crystal  case  theory  remark  result
a-SiO2 (4.1 OH/nm²)  reaction [CH3O3S]* + HfCp(NMe2)3 → NMe2* + [CH3O3S]Hf(C5H5)(NMe2)2 (HfCp(NMe2)3 = (cyclopentadienyl)tris(dimethylamido)hafnium) at a full inhibitor layer of methanesulfonic acid (bound by MeSO3H + OH* → CH3SO3* + H2O; 3.4 per nm²), less one molecule per cell,, 1.45 nm² periodic slab model  rev-vdW-DF2//r2SCAN+rVV10  not checked against measurements; one patch of a glass that a learned potential made; the slab has a lower form  transition-state energy (relative to the separated reactants) 0.12 eV; activation barrier (from the adsorbed state) 0.81 eV; reaction energy (from the separated reactants to the adsorbed products) -1.13 eV; reaction energy (from the separated reactants to the separated products) -0.68 eV
a-InGaZnO4 at a low density of 5.53 g/cm³  Zn atom (with a share of the trapped electrons; neighbours O at 1.88, 2.14 and 2.14 Å; nearest metal In at 2.60 Å; 3.89 Å from the defect) at an O vacancy holding one H (charge -1; as H on metal; the missing O was bonded to 1 In and 2 Ga; nearest metals Ga at 1.6 Å, In at 2.3 Å, Ga at 2.6 Å, Zn at 3.5 Å and Ga at 3.5 Å)  LAK on r2SCAN geometries  such values missed their lab check; a learned potential made the glass; metals trap two of the electrons, and in HSE06 such forms are almost never as stable as charge +1; includes a lasting rearrangement of the glass  quadrupole coupling C_Q of ⁶⁷Zn -30.6 MHz; field-gradient asymmetry η 0.20